{"formula": "a-InGaZnO4 (cooling rate 270 K/ps)", "case": "O atom (bonded to 1 In, 2 Ga and 1 Zn; 2.89 Å from the defect) at an O vacancy (charge +2; the missing O was bonded to 1 In, 1 Ga and 1 Zn; nearest metals In at 1.9 Å, Zn at 2.0 Å, Ga at 2.5 Å, Ga at 3.1 Å and Ga at 3.3 Å)", "xc": "HSE06 on r²SCAN geometries", "remark": "such values missed their lab check; a learned potential made the glass", "¹⁷O C_Q [MHz]": 1.54}